Simulation summary

## trigonal TiSnBO₃N in P3, neutral N vacancy, in the nitrogen-rich limit
r2SCAN results
formation enthalpy: 8.16 eV

## NiHf(BO3)2 in C2/c, neutral O vacancy, O-rich
r2SCAN+U results
formation enthalpy: 6.23 eV

## CaNi6InN2 in Fm-3m, neutral N vacancy, N-rich
r2SCAN results
formation enthalpy: 0.81 eV

## monoclinic InSbS₄ in P2/m, neutral S vacancy, in the sulfur-rich limit
r2SCAN+rVV10 results
formation enthalpy: 0.64 eV

## monoclinic Pr₃SmPd₂Sn₂O₁₄ in C2/m, neutral O vacancy, in the oxygen-rich limit
r2SCAN results
formation enthalpy: 2.40 eV

## monoclinic K₃AgHgSb₂ in Pc, neutral Ag vacancy, in the silver-rich limit
r2SCAN results
formation enthalpy: 0.94 eV

## TaIrSn in F-43m, neutral Ir vacancy, Ir-rich
r2SCAN results
formation enthalpy: 5.12 eV

## triclinic Y₃AgO₆ in P1̄, neutral O vacancy, in the oxygen-rich limit
r2SCAN results
formation enthalpy: 2.18 eV

## CuGaSi2P4 in I-42m, neutral Cu vacancy, Cu-rich
r2SCAN results
formation enthalpy: 1.49 eV

## NiAs2O4 in P42/mbc, neutral Ni vacancy, Ni-rich
r2SCAN+U results
formation enthalpy: 4.77 eV

## pyrochlore La₂Ti₂O₇ in Fd3̄m, neutral O vacancy, in the oxygen-rich limit
r2SCAN results
formation enthalpy: 6.04 eV

## W2NiRu in Pmmn, neutral Ni vacancy, Ni-rich
r2SCAN results
formation enthalpy: 2.84 eV

## monoclinic Li₂FeAlO₄ in P2/m, neutral O vacancy, in the oxygen-rich limit
r2SCAN+U results
formation enthalpy: 4.62 eV

## monoclinic Si₇C₇H₉ in C2/m, neutral Si vacancy, in the silicon-rich limit
r2SCAN results
formation enthalpy: 1.24 eV

## tetragonal Ba₂ThTaO₆ in I4/m, neutral O vacancy, in the oxygen-rich limit
r2SCAN results
formation enthalpy: 6.35 eV

## Cs2Cd3S4 in Ibam, neutral Cd vacancy, Cd-rich
r2SCAN+rVV10 results
formation enthalpy: 2.06 eV